Calculated properties

Formula & Symmetry & Method & Result \\
\hline
cubic Cs$_{2}$AgLuCl$_{6}$ & Fm$\bar{3}$m, No. 225 & r2SCAN+rVV10 & highest nuclear quadrupole resonance frequency of chlorine 6.37 MHz \\
monoclinic Ag$_{2}$AuF$_{6}$ & C2/c, No. 15 & r2SCAN & relative change in magnetic moment per unit volumetric strain, (dM/M)/(dV/V) 0.03 \\
tetragonal CaAu$_{12}$ & I4/mmm, No. 139 & r2SCAN & volume per atom 19.2 Å^3/atom \\
HfIr2Pd & P4/mmm & r2SCAN & volume-normalized absorption cross section of a small nanosphere in water (400–700 nm) 8.9 μm²/μm³; volume-normalized absorption cross section of a small nanosphere in water (700–1350 nm) 4.8 μm²/μm³ \\
Mg5Ag5Ga2 & C2/m & r2SCAN & Bader volume averaged over Mg sites 6.4 Å^3; Bader volume averaged over Ag sites 27.4 Å^3; Bader volume averaged over Ga sites 23.2 Å^3 \\
monoclinic C$_{16}$H$_{19}$OP & Pc, No. 7 & r2SCAN+rVV10 & C11 19.5 GPa; C12 7.8 GPa; C13 8.6 GPa; C22 23.7 GPa; C23 7.3 GPa; C33 21.5 GPa \\
cubic Ni$_{2}$ZnSn & Fm$\bar{3}$m, No. 225 & r2SCAN & real part of the relative permittivity at 633 nm 3.0; ε$_{2}$ at 633 nm 8.7 \\
monoclinic Y$_{4}$As$_{2}$PS & P2/m, No. 10 & r2SCAN & average net Bader charge per Y atom 1.82 e; average net Bader charge per As atom -1.88 e; average net Bader charge per P atom -1.96 e; average net Bader charge per S atom -1.57 e \\